crystal & space group & method & remark & formation enthalpy [eV atom⁻¹] \\
\hline
ordered Sc$_{0.8}$In$_{0.2}$N & No. 87 & r²SCAN+rVV10 & - & -1.80 \\
YCrF6 & Fm-3m & r²SCAN & - & -3.75 \\
AlGaInAs$_3$ & No. 9 & vdW-DF-cx & doubtful: it includes the strain energy of another functional's geometry & -0.30 \\
SnAuBaGe$_2$ & No. 107 & SevenNet-l3i5 (machine-learned potential) & - & -0.44 \\
CuY$_2$Mg & No. 99 & AM05 & - & -0.02 \\
osmium tetraphosphide (OsP$_4$) & No. 20 & PBEsol & - & -0.43 \\
ZnPdHfSi$_2$ & No. 119 & PBEsol & - & -0.53 \\
ordered RuGe$_{0.2}$Si$_{0.8}$ & No. 123 & SevenNet-l3i5 (machine-learned potential) & - & -0.55 \\